According to MACE-MPA-0 (machine-learned potential), the (111) surface of Cu2O [No. 224] (10.0 Å film) has a surface energy of 0.8 J/m2.
At the PBE level, Ir3CuCo2Al6 [No. 164] shows a density of states within about 0.4 eV of the Fermi level of 0.359 states/eV per atom.
At the PBEsol level, Hf3C2N [No. 139] shows a lattice constant a of 3.229 Å, a lattice constant c of 13.72 Å, a density of 13.31 g/cm³, a mean distance to the nearest neighbour of 2.275 Å and a shortest distance between two atoms of 2.266 Å.
According to PBE, a freestanding sheet of AlSe has a lattice constant a of 3.774 Å, a mean distance to the nearest neighbour of 2.473 Å, a height between the outermost atoms of 4.925 Å and a mean distance from Al to its 4 nearest neighbours of 2.501 Å.
According to MEAM (force field), the (101) surface of CuAu-type NiPt (17.4 Å film) has a surface energy of 1.7 J/m2.
According to PBEsol, Au incorporated on the Co sublattice (Au_Co) in TaMoCo4 [No. 216] (1 in 16) has a lattice constant a of 6.644 Å, a mean distance from the doped site to its 6 nearest neighbours of 2.454 Å and a change in volume per atom of 2.958 %.
At the PBEsol level, the (001) surface of CrSi [P213] (4.5 Å film) (remark: doubtful) shows a density of states within about 0.2 eV of the Fermi level of 0.593 states/eV per atom.
At the r2SCAN level, a neutral N vacancy (next to 2 Al and 4 Sc) in Sc3AlN4 [C2/m] (48-atom cell, from the pure elements) shows a formation energy of 3.8 eV.